DFT results

When monoclinic CuNi3Si4 (#6) is calculated with r²SCAN, the resistivity ρ at 300 K is 11.7 uOhm cm.
When rhombohedral ordered MoGe0.75Si0.25 (#146) is calculated with r²SCAN, the resistivity ρ at 300 K is 93.9 uOhm cm.
We ran r²SCAN on cubic AuIrLuDy (#216) and found that its resistivity ρ at 300 K is 12.3 uOhm cm.
When orthorhombic Pt2PdZr (#63) is calculated with r²SCAN, the resistivity ρ at 300 K is 15.6 uOhm cm.
When cubic RhDy2Li (#225) is calculated with r²SCAN, the resistivity ρ at 300 K is 17.8 uOhm cm.
We ran r²SCAN on CaAu4Zn2 (I4/mmm) and found that its resistivity ρ at 300 K is 17.5 uOhm cm.
When MgBeBN (P-3m1) is calculated with GGA-PBEsol, the resistivity ρ at 300 K is 44.9 uOhm cm.
We ran r²SCAN on tetragonal HfGeTe (#129) and found that its resistivity ρ at 300 K is 16.4 uOhm cm.
When tetragonal Ni2ErP2 (#139) is calculated with r²SCAN, the resistivity ρ at 300 K is 17.1 uOhm cm.
We ran r²SCAN on tetragonal Ni4MgAs2 (#136) and found that its resistivity ρ at 300 K is 30.7 uOhm cm.
We ran r²SCAN on Dy2RhAg (Fm-3m) and found that its resistivity ρ at 300 K is 15.0 uOhm cm.
We ran r²SCAN on Tm4HfN5 (I4/m) and found that its resistivity ρ at 300 K is 17.0 uOhm cm.